Calculated properties

1. indium zinc oxide (amorphous, 1 In per 5 Zn), In atom (bonded to 5 O and 1 H; to 6 O without the defect; 2.08 Å from the defect) at an O vacancy holding one H (charge -1; as H on metal; the missing O was bonded to 2 In and 2 Zn; nearest metals Zn at 1.8 Å, In at 2.3 Å, In at 2.4 Å, Zn at 2.7 Å and Zn at 3.6 Å): HSE06 on r²SCAN geometries (remark: such values missed their lab check, which had only other elements; a learned potential made the glass; it may ionize in a larger cell; metals trap two of the electrons, and in HSE06 such forms are almost never as stable as charge +1) quadrupole coupling C_Q of ¹¹⁵In -358 MHz
2. amorphous indium gallium zinc oxide with an atomic ratio of In:Ga:Zn = 5:1:3, In atom (with a share of the trapped electrons; neighbours O at 2.07, 2.20, 2.30 and 2.44 Å; nearest metal In at 2.90 Å; 1.64 Å from the defect) at an O vacancy with one H 2.5 Å away (charge -1; as H on metal; the missing O was bonded to 3 In and 1 Zn; the metals nearest to the vacant site are In at 1.6 Å, In at 1.8 Å, Zn at 2.7 Å, In at 2.7 Å and In at 3.3 Å): r²SCAN (remark: such values missed their lab check, which had only other elements; a learned potential made the glass; metals trap two of the electrons, and in HSE06 such forms are almost never as stable as charge +1) quadrupole coupling C_Q of ¹¹⁵In 265 MHz, field-gradient asymmetry η 0.72